addition reaction MoOF4 + HCl → Mo(OH)ClF4 in the gas phase
functional: transition-state theory with Eckart tunneling on PBE0-D3(BJ)//ωB97X-D3(BJ)
remark: not checked against measurements; may be far slower at low pressure
log10 of the rate constant in cm³ molecule⁻¹ s⁻¹ (100 °C, high-pressure limit): -26.8
log10 of the rate constant in cm³ molecule⁻¹ s⁻¹ (200 °C, high-pressure limit): -23.9
log10 of the rate constant in cm³ molecule⁻¹ s⁻¹ (300 °C, high-pressure limit): -22.0
log10 of the rate constant in cm³ molecule⁻¹ s⁻¹ (400 °C, high-pressure limit): -20.7

the gas-phase reaction H2O + SiCl(OSiH3)3 → HCl + Si(OH)(OSiH3)3, second reactant: a molecular model of a chloride; surface modeled: silica
functional: transition-state theory with Eckart tunneling on CCSD(T)//ωB97X-D3(BJ)
remark: not checked against measurements
log10 of the rate constant in cm³ molecule⁻¹ s⁻¹ (100 °C, high-pressure limit): -26.6
log10 of the rate constant in cm³ molecule⁻¹ s⁻¹ (200 °C, high-pressure limit): -24.1
log10 of the rate constant in cm³ molecule⁻¹ s⁻¹ (300 °C, high-pressure limit): -22.4
log10 of the rate constant in cm³ molecule⁻¹ s⁻¹ (400 °C, high-pressure limit): -21.2

bimolecular gas-phase exchange SiH2I2 + Al(CH3)3 → SiH2ICH3 + Al(CH3)2I
functional: transition-state theory with Eckart tunneling on CCSD(T)//ωB97X-D3(BJ)
remark: not checked against measurements; its basis overbinds saddles with such heavy atoms, so the barrier is probably too low
log10 of the rate constant in cm³ molecule⁻¹ s⁻¹ (100 °C, high-pressure limit): -26.2
log10 of the rate constant in cm³ molecule⁻¹ s⁻¹ (200 °C, high-pressure limit): -23.9
log10 of the rate constant in cm³ molecule⁻¹ s⁻¹ (300 °C, high-pressure limit): -22.3
log10 of the rate constant in cm³ molecule⁻¹ s⁻¹ (400 °C, high-pressure limit): -21.2

gas-phase reaction MoOF4 + SiH(OSiH3)3 → MoH(OSi(OSiH3)3)F4, second reactant: a molecular model of a hydride; surface modeled: silica
functional: transition-state theory with Eckart tunneling on r2SCAN-D4//ωB97X-D3(BJ)
remark: not checked against measurements
log10 of the rate constant in cm³ molecule⁻¹ s⁻¹ (100 °C, high-pressure limit): -30.2
log10 of the rate constant in cm³ molecule⁻¹ s⁻¹ (200 °C, high-pressure limit): -27.0
log10 of the rate constant in cm³ molecule⁻¹ s⁻¹ (300 °C, high-pressure limit): -25.0
log10 of the rate constant in cm³ molecule⁻¹ s⁻¹ (400 °C, high-pressure limit): -23.5

gas-phase reaction Al(CH3CH(CH3)O)(CH3)2 + Si(O)(OSiH3)3 → Al(CH3CH(CH2)O)(CH3)2 + Si(OH)(OSiH3)3, second reactant: a molecular model of a non-bridging oxygen, which is an Si-O radical; surface modeled: silica
functional: transition-state theory with Eckart tunneling on ωB97M-V//ωB97X-D3(BJ)
remark: not checked against measurements; in ωB97M-V at 300 °C it's limited by collisions, so only an upper bound; the pair has a much lower bound form, so the molecule may stay on the site instead; overstated, as the saddle lies below the reactants; the pair may be trapped as a complex
log10 of the rate constant in cm³ molecule⁻¹ s⁻¹ (100 °C, high-pressure limit): -9.6
log10 of the rate constant in cm³ molecule⁻¹ s⁻¹ (200 °C, high-pressure limit): -9.5
log10 of the rate constant in cm³ molecule⁻¹ s⁻¹ (300 °C, high-pressure limit): -9.5
log10 of the rate constant in cm³ molecule⁻¹ s⁻¹ (400 °C, high-pressure limit): -10.0

gas-phase reaction MoOF4 + SiH(NH2)3 → MoH(O)F3 + SiF(NH2)3, second reactant: a molecular model of a hydride on nitride; surface modeled: silicon nitride
functional: transition-state theory with Eckart tunneling on r2SCAN-D4//ωB97X-D3(BJ)
remark: not checked against measurements; another of the model's groups binds in the highest saddle, which may lie too low
log10 of the rate constant in cm³ molecule⁻¹ s⁻¹ (100 °C, high-pressure limit): -18.5
log10 of the rate constant in cm³ molecule⁻¹ s⁻¹ (200 °C, high-pressure limit): -18.0
log10 of the rate constant in cm³ molecule⁻¹ s⁻¹ (300 °C, high-pressure limit): -17.7
log10 of the rate constant in cm³ molecule⁻¹ s⁻¹ (400 °C, high-pressure limit): -17.5

the gas-phase silylation Nb(N(CH3)2)5 + SiH4 → Nb(N(CH3)2)4(SiH3) + HN(CH3)2
functional: transition-state theory with Eckart tunneling on PW6B95-D3(BJ)//ωB97X-D3(BJ)
remark: not checked against measurements
log10 of the rate constant in cm³ molecule⁻¹ s⁻¹ (100 °C, high-pressure limit): -30.1
log10 of the rate constant in cm³ molecule⁻¹ s⁻¹ (200 °C, high-pressure limit): -26.7
log10 of the rate constant in cm³ molecule⁻¹ s⁻¹ (300 °C, high-pressure limit): -24.5
log10 of the rate constant in cm³ molecule⁻¹ s⁻¹ (400 °C, high-pressure limit): -22.8

protonolysis reaction BCl3(g) + HI(g) → BCl2I(g) + HCl(g)
functional: transition-state theory with Eckart tunneling on PW6B95-D3(BJ)//ωB97X-D3(BJ)
remark: the same calculation in ωB97M-V missed its lab check on rates
log10 of the rate constant in cm³ molecule⁻¹ s⁻¹ (100 °C, high-pressure limit): -27.0
log10 of the rate constant in cm³ molecule⁻¹ s⁻¹ (200 °C, high-pressure limit): -23.9
log10 of the rate constant in cm³ molecule⁻¹ s⁻¹ (300 °C, high-pressure limit): -21.9
log10 of the rate constant in cm³ molecule⁻¹ s⁻¹ (400 °C, high-pressure limit): -20.5

gas-phase reaction HfI4 + cyclo[NHSiH2NHSiH2] → Hf(cyclo[NSiH2NHSiH2])I3 + HI, second reactant: a molecular model of a silazane ring of two Si; surface modeled: silicon nitride
functional: transition-state theory with Eckart tunneling on PBE0-D3(BJ)//ωB97X-D3(BJ)
remark: not checked against measurements; a structure keeps a stray imaginary mode
log10 of the rate constant in cm³ molecule⁻¹ s⁻¹ (100 °C, high-pressure limit): -19.2
log10 of the rate constant in cm³ molecule⁻¹ s⁻¹ (200 °C, high-pressure limit): -18.3
log10 of the rate constant in cm³ molecule⁻¹ s⁻¹ (300 °C, high-pressure limit): -17.6
log10 of the rate constant in cm³ molecule⁻¹ s⁻¹ (400 °C, high-pressure limit): -17.1

protonolysis reaction SiCl(CH3)3(g) + N2H4(g) → Si(CH3)3(NHNH2)(g) + HCl(g)
functional: transition-state theory with Eckart tunneling on CCSD(T)//ωB97X-D3(BJ)
remark: the same calculation in ωB97M-V missed its lab check on rates
log10 of the rate constant in cm³ molecule⁻¹ s⁻¹ (100 °C, high-pressure limit): -25.0
log10 of the rate constant in cm³ molecule⁻¹ s⁻¹ (200 °C, high-pressure limit): -22.8
log10 of the rate constant in cm³ molecule⁻¹ s⁻¹ (300 °C, high-pressure limit): -21.4
log10 of the rate constant in cm³ molecule⁻¹ s⁻¹ (400 °C, high-pressure limit): -20.3

protonolysis reaction Zn(C2H5)2(g) + HCOOH(g) → Zn(C2H5)(HCOO)(g) + C2H6(g)
functional: transition-state theory with Eckart tunneling on r2SCAN-D4//ωB97X-D3(BJ)
remark: the same calculation in ωB97M-V missed its lab check on rates
log10 of the rate constant in cm³ molecule⁻¹ s⁻¹ (100 °C, high-pressure limit): -12.5
log10 of the rate constant in cm³ molecule⁻¹ s⁻¹ (200 °C, high-pressure limit): -13.0
log10 of the rate constant in cm³ molecule⁻¹ s⁻¹ (300 °C, high-pressure limit): -13.3
log10 of the rate constant in cm³ molecule⁻¹ s⁻¹ (400 °C, high-pressure limit): -13.5

gas-phase reaction HfCpCl3 + cyclo[OSiH2OSiH2OSiH2] → Hf(OSiH2OSiH2OSiH2(cyclo[CHCHCHCHCH]))Cl3, second reactant: a molecular model of a siloxane ring of three Si; surface modeled: silica
functional: transition-state theory with Eckart tunneling on PW6B95-D3(BJ)//ωB97X-D3(BJ)
remark: not checked against measurements
log10 of the rate constant in cm³ molecule⁻¹ s⁻¹ (100 °C, high-pressure limit): -41.0
log10 of the rate constant in cm³ molecule⁻¹ s⁻¹ (200 °C, high-pressure limit): -35.7
log10 of the rate constant in cm³ molecule⁻¹ s⁻¹ (300 °C, high-pressure limit): -32.3
log10 of the rate constant in cm³ molecule⁻¹ s⁻¹ (400 °C, high-pressure limit): -29.8

gas-phase silylation Si(CH3)3(N(CH3)2) + Si2H6 → CH3N(CH3)Si(CH3)2SiH3 + SiH3CH3
functional: transition-state theory with Eckart tunneling on PW6B95-D3(BJ)//ωB97X-D3(BJ)
remark: not checked against measurements
log10 of the rate constant in cm³ molecule⁻¹ s⁻¹ (100 °C, high-pressure limit): -60.5
log10 of the rate constant in cm³ molecule⁻¹ s⁻¹ (200 °C, high-pressure limit): -51.0
log10 of the rate constant in cm³ molecule⁻¹ s⁻¹ (300 °C, high-pressure limit): -44.9
log10 of the rate constant in cm³ molecule⁻¹ s⁻¹ (400 °C, high-pressure limit): -40.5

the gas-phase abstraction Ru(PhEt)(chd) + CH3 → Ru(cyclo[CH2CHCHCHCHCH])(PhEt) + CH4, PhEt: ethylbenzene, chd: 1,3-cyclohexadiene
functional: transition-state theory with Eckart tunneling on PBE0-D3(BJ)//ωB97X-D3(BJ)
remark: not checked against measurements
log10 of the rate constant in cm³ molecule⁻¹ s⁻¹ (100 °C, high-pressure limit): -16.2
log10 of the rate constant in cm³ molecule⁻¹ s⁻¹ (200 °C, high-pressure limit): -15.7
log10 of the rate constant in cm³ molecule⁻¹ s⁻¹ (300 °C, high-pressure limit): -15.3
log10 of the rate constant in cm³ molecule⁻¹ s⁻¹ (400 °C, high-pressure limit): -15.0

gas-phase ligand exchange Al(CH3CH(CH3)O)(CH3)2 + Si2H6 → AlH(CH3CH(CH3)O)(CH3) + CH3SiH2SiH3
functional: transition-state theory with Eckart tunneling on PW6B95-D3(BJ)//ωB97X-D3(BJ)
remark: not checked against measurements
log10 of the rate constant in cm³ molecule⁻¹ s⁻¹ (100 °C, high-pressure limit): -29.0
log10 of the rate constant in cm³ molecule⁻¹ s⁻¹ (200 °C, high-pressure limit): -26.3
log10 of the rate constant in cm³ molecule⁻¹ s⁻¹ (300 °C, high-pressure limit): -24.5
log10 of the rate constant in cm³ molecule⁻¹ s⁻¹ (400 °C, high-pressure limit): -23.3

homogeneous gas reaction RhCl(PF3)2 + H → Rh(PF3)2 + HCl (abstraction by H)
functional: transition-state theory with Eckart tunneling on PBE0-D3(BJ)//ωB97X-D3(BJ)
remark: not checked against measurements; in ωB97M-V at 300 °C it's limited by collisions, so only an upper bound; part of the path wasn't followed, so the barrier may be higher; overstated, as the saddle lies below the reactants
log10 of the rate constant in cm³ molecule⁻¹ s⁻¹ (100 °C, high-pressure limit): -8.7
log10 of the rate constant in cm³ molecule⁻¹ s⁻¹ (200 °C, high-pressure limit): -8.6
log10 of the rate constant in cm³ molecule⁻¹ s⁻¹ (300 °C, high-pressure limit): -8.6
log10 of the rate constant in cm³ molecule⁻¹ s⁻¹ (400 °C, high-pressure limit): -8.5

homogeneous gas reaction Nb(CH3O)5 + H → Nb(CH3O)4(HCHO) + H2 (abstraction by H)
functional: transition-state theory with Eckart tunneling on PBE0-D3(BJ)//ωB97X-D3(BJ)
remark: not checked against measurements
log10 of the rate constant in cm³ molecule⁻¹ s⁻¹ (100 °C, high-pressure limit): -12.1
log10 of the rate constant in cm³ molecule⁻¹ s⁻¹ (200 °C, high-pressure limit): -11.9
log10 of the rate constant in cm³ molecule⁻¹ s⁻¹ (300 °C, high-pressure limit): -11.7
log10 of the rate constant in cm³ molecule⁻¹ s⁻¹ (400 °C, high-pressure limit): -11.5

the gas-phase protolysis Ru(C2H5)Cp(CO)2 + HCOOH → Ru(HCOO)Cp(CO)2 + C2H6
functional: transition-state theory with Eckart tunneling on r2SCAN-D4//ωB97X-D3(BJ)
remark: the same calculation in ωB97M-V missed its lab check on rates; one step's saddle wasn't found in DFT
log10 of the rate constant in cm³ molecule⁻¹ s⁻¹ (100 °C, high-pressure limit): -28.7
log10 of the rate constant in cm³ molecule⁻¹ s⁻¹ (200 °C, high-pressure limit): -25.8
log10 of the rate constant in cm³ molecule⁻¹ s⁻¹ (300 °C, high-pressure limit): -23.9
log10 of the rate constant in cm³ molecule⁻¹ s⁻¹ (400 °C, high-pressure limit): -22.5

bimolecular gas-phase exchange ZrCl4 + SiH2I2 → ZrCl3I + SiH2ClI
functional: transition-state theory with Eckart tunneling on ωB97M-V//ωB97X-D3(BJ)
remark: not checked against measurements
log10 of the rate constant in cm³ molecule⁻¹ s⁻¹ (100 °C, high-pressure limit): -26.3
log10 of the rate constant in cm³ molecule⁻¹ s⁻¹ (200 °C, high-pressure limit): -23.9
log10 of the rate constant in cm³ molecule⁻¹ s⁻¹ (300 °C, high-pressure limit): -22.3
log10 of the rate constant in cm³ molecule⁻¹ s⁻¹ (400 °C, high-pressure limit): -21.1

bimolecular gas-phase exchange CuCl + Si2H6 → CuH + SiH3SiH2Cl
functional: transition-state theory with Eckart tunneling on CCSD(T)//ωB97X-D3(BJ)
remark: not checked against measurements; its basis overbinds saddles with such heavy atoms, so the barrier is probably too low
log10 of the rate constant in cm³ molecule⁻¹ s⁻¹ (100 °C, high-pressure limit): -14.1
log10 of the rate constant in cm³ molecule⁻¹ s⁻¹ (200 °C, high-pressure limit): -13.3
log10 of the rate constant in cm³ molecule⁻¹ s⁻¹ (300 °C, high-pressure limit): -13.0
log10 of the rate constant in cm³ molecule⁻¹ s⁻¹ (400 °C, high-pressure limit): -12.8

the gas-phase abstraction Ru(CH2CHCHCH2)(PhEt) + OH → Ru(cyclo[C(CH2CH2)CHCHCHCHCH])(CH2CHCHCH2) + H2O, PhEt: ethylbenzene
functional: transition-state theory with Eckart tunneling on PW6B95-D3(BJ)//ωB97X-D3(BJ)
remark: not checked against measurements; overstated, as the saddle lies below the reactants
log10 of the rate constant in cm³ molecule⁻¹ s⁻¹ (100 °C, high-pressure limit): -11.0
log10 of the rate constant in cm³ molecule⁻¹ s⁻¹ (200 °C, high-pressure limit): -11.5
log10 of the rate constant in cm³ molecule⁻¹ s⁻¹ (300 °C, high-pressure limit): -11.8
log10 of the rate constant in cm³ molecule⁻¹ s⁻¹ (400 °C, high-pressure limit): -12.0

gas-phase reaction MoO2Br2 + Si(NH2)(OSiH3)3 → MoO(NHSi(OSiH3)3)(OH)Br2, second reactant: a molecular model of an amino group on oxide; surface modeled: silicon oxynitride
functional: transition-state theory with Eckart tunneling on PW6B95-D3(BJ)//ωB97X-D3(BJ)
remark: not checked against measurements; another of the model's groups binds in the highest saddle, which may lie too low
log10 of the rate constant in cm³ molecule⁻¹ s⁻¹ (100 °C, high-pressure limit): -27.9
log10 of the rate constant in cm³ molecule⁻¹ s⁻¹ (200 °C, high-pressure limit): -25.9
log10 of the rate constant in cm³ molecule⁻¹ s⁻¹ (300 °C, high-pressure limit): -24.5
log10 of the rate constant in cm³ molecule⁻¹ s⁻¹ (400 °C, high-pressure limit): -23.5

addition reaction MoO2Br2 + HCHO → Mo(HCOO)(OH)Br2 in the gas phase
functional: transition-state theory with Eckart tunneling on CCSD(T)//ωB97X-D3(BJ)
remark: not checked against measurements; needs a change of spin, so may be far slower; may be far slower at low pressure; its basis overbinds saddles with such heavy atoms, so the barrier is probably too low
log10 of the rate constant in cm³ molecule⁻¹ s⁻¹ (100 °C, singlet path, high-pressure limit): -42.7
log10 of the rate constant in cm³ molecule⁻¹ s⁻¹ (200 °C, singlet path, high-pressure limit): -37.4
log10 of the rate constant in cm³ molecule⁻¹ s⁻¹ (300 °C, singlet path, high-pressure limit): -33.7
log10 of the rate constant in cm³ molecule⁻¹ s⁻¹ (400 °C, singlet path, high-pressure limit): -31.0

the gas-phase oxidative addition Rh(CH2CHCH2)(CO)2 + H2O → RhH(CH2CHCH2)(OH)(CO)2
functional: transition-state theory with Eckart tunneling on PW6B95-D3(BJ)//ωB97X-D3(BJ)
remark: the same calculation in ωB97M-V missed its lab check on rates; may be far slower at low pressure
log10 of the rate constant in cm³ molecule⁻¹ s⁻¹ (100 °C, high-pressure limit): -39.2
log10 of the rate constant in cm³ molecule⁻¹ s⁻¹ (200 °C, high-pressure limit): -33.7
log10 of the rate constant in cm³ molecule⁻¹ s⁻¹ (300 °C, high-pressure limit): -30.2
log10 of the rate constant in cm³ molecule⁻¹ s⁻¹ (400 °C, high-pressure limit): -27.6